Computed values

heavily boron-doped 4H-SiC (P6_3mc) with 0.781% silicon-site substitution (3.8×10²⁰ cm⁻³), neutral dopant in a periodic supercell, hexagonal site with 4 C neighbors, undoped r2SCAN lattice parameters, 3m site symmetry, without SOC by LAK on r²SCAN geometries (remark: not checked against measurements; another form is close in energy, and other methods may prefer it) => free-hole-to-acceptor ratio p/NA 1
wurtzite AlN co-doped with Ca (16.7% of cation sites) and Si (16.7% of cation sites), film orientation (0001), +1% biaxial strain, Al32Ca8Si8N48 simulation cell, one quasi-random structure by r²SCAN+rVV10 => mean BEC of Al perpendicular to c 2.59 e, average cc component of the Born effective charge tensor of Al 2.71 e, mean BEC of Ca perpendicular to c 2.18 e, average cc component of the Born effective charge tensor of Ca 2.22 e, mean BEC of Si perpendicular to c 3.11 e, average cc component of the Born effective charge tensor of Si 3.15 e
Ta-site Zr in amorphous Ta36Si14N50, average over sites by PBEsol on r²SCAN geometries (remark: not checked against measurements; a learned potential made the glass; only 1 site gave a value; sites were chosen for an easy hop of the host's atom) => E_bind to an adjacent Ta vacancy (> 0 for attraction) 0.53 eV, migration energy for exchange with a neighbouring Ta vacancy 0.29 eV, vacancy-hop activation energy relative to Ta self-diffusion (migration barrier difference minus binding energy) -1.22 eV
N_ad on Ir(111) by RPBE//rev-vdW-DF2 (remark: the same calculation in rev-vdW-DF2 missed its lab check) => ΔEf [NH3(g)/H2(g) reference] 0.91 eV
Ni impurity at the Σ9 (114)[1-10] symmetric tilt grain boundary in body-centered cubic W, one solute per 0.85 nm² of boundary area by RPBE (remark: only its sign in r2SCAN was checked against measurements) => Rice-Wang change in work of separation per solute atom, solute left in its as-cleaved position (negative if embrittling) -0.56 eV
a-InGaZnO (In:Ga:Zn = 3:1:1), O atom (bonded to 1 In, 1 Ga and 1 Zn; 3.54 Å from the defect) at an O vacancy holding one H (charge +1; as H on metal; the missing O was bonded to 2 In and 2 Zn; nearest metals Zn at 1.8 Å, In at 2.2 Å, Zn at 2.6 Å, In at 3.1 Å and Ga at 3.1 Å) by LAK on r²SCAN geometries (remark: such values missed their lab check; a learned potential made the glass) => oxygen-17 quadrupolar coupling C_Q -2.61 MHz
*CH2CHCHCH2O + *O → *CH2CHCCH2O + *OH on Ru(10-11) by RPBE//rev-vdW-DF2 => activation energy Ea (reference: reactants adsorbed separately) 1.24 eV
Al(111) with 5.4 Cl per nm² on its terrace, etch step *AlCl + *Cl → AlCl2(g) (the Al is an adatom, and takes Cl from the terrace), 1.10 nm² cell by r²SCAN+rVV10 (remark: another form of the site takes a further ligand with no barrier; the saddle may be that of another motion) => ZPVE correction to the reaction barrier 0.00 eV
the reaction CH* → C* + H* on Al/Sc-terminated Al3Sc(111) by harmonic transition-state theory on RPBE//rev-vdW-DF2 => log10 kf(200 °C) in s⁻¹ -1.9, log10 kf(300 °C) in s⁻¹ 0.7, log10 kf(400 °C) in s⁻¹ 2.6
amorphous Ga2O3, O atom (bonded to 3 Ga; 2.96 Å from the defect) (the higher in coupling of 2 such) at an O vacancy (charge 0; the missing O was bonded to 3 Ga; nearest metals Ga at 1.3 Å, Ga at 1.7 Å, Ga at 3.0 Å, Ga at 3.2 Å and Ga at 3.3 Å) by HSE06 on r²SCAN geometries (remark: such values missed their lab check; a learned potential made the glass; includes a lasting rearrangement of the glass) => oxygen-17 quadrupolar coupling C_Q 5.97 MHz
a-InGaZnO (In:Ga:Zn = 1:1:4), Zn atom (bonded to 5 O; 2.88 Å from the defect) at interstitial H (charge -1; as H on metal; nearest metals Zn at 1.7 Å, Zn at 1.8 Å, Zn at 2.2 Å, Zn at 2.7 Å and Zn at 2.9 Å) by LAK on r²SCAN geometries (remark: such values missed their lab check; a learned potential made the glass; usually not the lowest form at this charge) => C_Q(⁶⁷Zn) -17.7 MHz
hydroxylated ZrO2(-111) in the monoclinic phase, with 4.5 bridging OH/nm², reaction O-H* + Ru(tmm)(CO)3 → O-Ru(CO)3(tmm·H)* (Ru(tmm)(CO)3 = tricarbonyl(trimethylenemethane)ruthenium) at a full inhibitor layer of acetic acid (bound by AcOH + OH* → C2H3O2* + H2O; 4.5 per nm²), less one molecule per cell,, supercell area of 1.33 nm² by rev-vdW-DF2//r²SCAN+rVV10 (remark: not checked against measurements) => ΔE‡ relative to the separated reactants 1.23 eV, activation barrier from the adsorbed state 1.97 eV, transition-state energy difference between the inhibited and uninhibited surfaces (inhibited − uninhibited, each at its best site) 0.85 eV, reaction energy with the products still adsorbed, referenced to the separated reactants 0.45 eV
the reaction CH3C(CH3)NCH* → CH3C(CH3)NC* + H* on Ni/Si-terminated NiSi(111) by optB88-vdW//rev-vdW-DF2 (remark: the same calculation in rev-vdW-DF2 missed its lab check) => forward activation barrier from the adsorbed reactant 1.31 eV
amorphous InGaZnO4 (cooled at 270 K/ps), O atom (bonded to 3 In and 1 Zn; 2.98 Å from the defect) at interstitial H (charge +1; as a hydroxyl; nearest metals Zn at 2.4 Å, Zn at 2.5 Å, Ga at 2.6 Å, In at 2.8 Å and Zn at 2.8 Å) by LAK on r²SCAN geometries (remark: such values missed their lab check; a learned potential made the glass; includes a lasting rearrangement of the glass) => oxygen-17 quadrupolar coupling C_Q 2.91 MHz
magnesia in #225, Er_Mg defect, defects of charge +1, ignoring scattering from mobile carriers by r²SCAN + T-matrix and Boltzmann transport (remark: this method missed its lab check on dopants that give free carriers; the defect's scattering is probably a little low) => defect concentration nd that lowers κL by 10% at 300 K 1.8e+19 per cm³, defect concentration nd that lowers κL by 50% at 300 K 2.7e+20 per cm³
polar orthorhombic (Pca2_1) ZrO2, La on 6.25% of cation sites, Ce on 3.12% of cation sites, compensating O vacancies on 1.56% of O sites, fully relaxed (zero stress), one Zr29La2CeO63 SQS realization, single ferroelectric domain, Voigt axes 1 ∥ long lattice vector and 3 ∥ P counted from fluorite by HSE06 (remark: not checked against measurements) => piezoelectric stress constant e33 -1.37 C m⁻², piezoelectric stress constant e31 -1.68 C m⁻², piezoelectric stress constant e32 -1.64 C m⁻², piezoelectric stress constant e15 -0.31 C m⁻², piezoelectric stress constant e24 0.62 C m⁻²